Simulation summary

Within r2SCAN meta-GGA, SnSc4SbTe2 in P2/m is found to have a density of states within about 0.2 eV of the Fermi energy of 0.323 states/eV per atom.

Within HSE06 hybrid DFT, Ga4Ta2Sc in I4/mmm (ε_biax = +0.75% in the (001) plane) is found to have a density of states within about 0.2 eV of the Fermi energy of 0.292 states/eV per atom, an E(ε) − E(0) of 1.759 meV atom⁻¹ and an average of the two in-plane principal stresses (tension taken as positive) of 2.184 GPa.

Within r2SCAN meta-GGA, GaMn8 in I4/mmm (remark: doubtful: a missing or small moment may come from starting with too little spin, or none) is found to have a density of states within about 0.2 eV of the Fermi energy of 1.009 states/eV per atom.

Pt5Pd3Cr2 in Pm (magnetic ordering: ferromagnetic) was studied in HSE06 hybrid DFT (remark: doubtful: the cell isn't fully relaxed), where its density of states within about 0.2 eV of the Fermi energy equals 0.566 states/eV per atom, its near-EF spin polarization equals 45.45 % and its largest single-site spin moment (m_max) equals 3.623 μ_B.

InHf2N in R-3m (+2% strain along the [11-20] axis, no transverse cell relaxation) was studied in MS1, where its density of states within about 0.2 eV of the Fermi energy equals 0.396 states/eV per atom.

Within r2SCAN meta-GGA, Mn4Sr2Si3Ge in Amm2 (remark: doubtful: the cells may be in different spin or electronic states, so their differences needn't come from the stated change) is found to have a density of states within about 0.2 eV of the Fermi energy of 0.353 states/eV per atom, a near-EF spin polarization of 13.41 % and a largest single-site spin moment (m_max) of 3.944 μ_B.

CuMoTi6 in Pmmm was studied in r2SCAN meta-GGA, where its density of states within about 0.2 eV of the Fermi energy equals 1.242 states/eV per atom, its modulus of rigidity (Hill average) equals 48.54 GPa, its polycrystalline Young's modulus (Hill) equals 129.2 GPa, its νH equals 0.331, its polycrystalline longitudinal sound velocity equals 5.772 km/s and its transverse wave speed cT in a polycrystalline solid equals 2.902 km/s.

Within HSE06 hybrid DFT, trinickel carbide (Ni3C) in P6_322 is found to have a density of states within about 0.2 eV of the Fermi energy of 0.382 states/eV per atom.

AlTi2C MAX phase in P6_3/mmc was studied in OFR2, where its density of states within about 0.2 eV of the Fermi energy equals 0.346 states/eV per atom.

Within DFT-LDA, GaCu4 in I-42m is found to have a density of states within about 0.2 eV of the Fermi energy of 0.386 states/eV per atom.

Within DFT (PBEsol), SnGe4C in Cm is found to have a density of states within about 0.2 eV of the Fermi energy of 0.097 states/eV per atom.

Within HSE06 hybrid DFT, TaTi2SiGe5 in C2 is found to have a density of states within about 0.2 eV of the Fermi energy of 0.250 states/eV per atom.

Within SOGGA11, VN2S6 in R3 is found to have a density of states within about 0.2 eV of the Fermi energy of 0.399 states/eV per atom.

Within r²SCAN+D3(BJ), Ce2GeBr2 in P-3m1 is found to have a density of states within about 0.2 eV of the Fermi energy of 2.284 states/eV per atom, a near-EF spin polarization of 97.32 % and a largest single-site spin moment (m_max) of 0.921 μ_B.

Within DFT (PBEsol), Cu4AgTa in F-43m is found to have a density of states within about 0.2 eV of the Fermi energy of 0.256 states/eV per atom, a modulus of rigidity (Hill average) of 87.49 GPa, a polycrystalline Young's modulus (Hill) of 226.9 GPa, a stiffness matrix element C11 of 283.6 GPa, a stiffness matrix element C12 of 137.2 GPa and a stiffness matrix element C44 of 98.54 GPa.

Within DFT (PBEsol), Pd3Co3FeMn in P4mm (lattice fixed to that of MnFeCo3Ni3) is found to have a density of states within about 0.2 eV of the Fermi energy of 1.152 states/eV per atom, a near-EF spin polarization of 24.33 % and a largest single-site spin moment (m_max) of 2.753 μ_B.

NiAu8 in I4/mmm (+1% uniaxial strain along [100]) was studied in DFT (PBEsol), where its density of states within about 0.2 eV of the Fermi energy equals 0.401 states/eV per atom, its E(ε) − E(0) equals 0.296 meV atom⁻¹ and its applied uniaxial stress (σ > 0 for tension) equals 0.634 GPa.

Within r²SCAN+SOC, InZn2Sb2 in I4/mmm is found to have a density of states within about 0.2 eV of the Fermi energy of 0.310 states/eV per atom.

Within r2SCAN meta-GGA, Cu2BaP2 in P4/nmm is found to have a density of states within about 0.2 eV of the Fermi energy of 0.382 states/eV per atom.

Within DFT (PBEsol), Sn2Mn2Ca in Fmmm (lattice fixed to that of CaAg2Sn2) is found to have a density of states within about 0.2 eV of the Fermi energy of 0.771 states/eV per atom, a near-EF spin polarization of -25.40 % and a largest single-site spin moment (m_max) of 3.300 μ_B.

Within rVV10, VZrHfTe6 in R3 is found to have a density of states within about 0.2 eV of the Fermi energy of 0.539 states/eV per atom, a near-EF spin polarization of 65.16 % and a largest single-site spin moment (m_max) of 1.725 μ_B.

Within r²SCAN+rVV10, Nb2Se in P4/nmm (ε_biax = +1% in the (001) plane) is found to have a density of states within about 0.2 eV of the Fermi energy of 0.573 states/eV per atom.

Within r²SCAN+D3(BJ), Ag2S3 in R-3m (under 7.5 GPa) is found to have a density of states within about 0.2 eV of the Fermi energy of 0.387 states/eV per atom.

CuCo in P-3m1 (under 15 GPa) was studied in DFT-LDA, where its density of states within about 0.2 eV of the Fermi energy equals 0.768 states/eV per atom, its near-EF spin polarization equals -43.30 %, its largest single-site spin moment (m_max) equals 1.531 μ_B, its magnetocrystalline anisotropy energy (positive for an easy axis) equals 0.017 meV atom⁻¹, its magnetocrystalline anisotropy constant K (K > 0 for an easy axis) equals 0.279 MJ/m³ and its orbital magnetic moment of the most magnetic element equals 0.067 μ_B.